Al(CH3)2Cl2* dissociation into Al(CH3)Cl2* and CH3* on the Al/Ru-terminated RuAl(110) surface by rev-vdW-DF2 (remark: further bonds break past the saddle) => Al-C bond length in the transition state (breaking bond) 2.65 angstrom, absolute value of the transition-state imaginary frequency, frozen slab 58 cm⁻¹, net charge on the adsorbate at the saddle point (Bader partitioning) -0.50 e, ZPE(TS) − ZPE(reactant state) 0.00 eV
reaction Al(CH3CH(CH2)CH3)3* → Al(CH3CH(CH2)CH3)2* + CH3CH(CH2)CH3* on Al/Ni-terminated NiAl(110) precovered with 1.2 iPr-amd per nm², 1.64 nm² cell, iPr-amd: N,N'-diisopropylacetamidinate by rev-vdW-DF2 (remark: getting through the layer probably has a higher barrier) => Al-C bond length in the transition state (breaking bond) 2.73 angstrom, absolute value of the transition-state imaginary frequency, frozen slab 80 cm⁻¹, net charge on the adsorbate at the saddle point (Bader partitioning) -0.19 e, ZPE(TS) − ZPE(reactant state) 0.03 eV
reaction Al(C2H5)(Cp)* → Al(C2H5)* + (Cp)* on Al/Cu-terminated θ-CuAl2(101) by rev-vdW-DF2 => Al-C bond length in the transition state (breaking bond) 2.93 angstrom, absolute value of the transition-state imaginary frequency, frozen slab 88 cm⁻¹, net charge on the adsorbate at the saddle point (Bader partitioning) -0.06 e, ZPE(TS) − ZPE(reactant state) -0.01 eV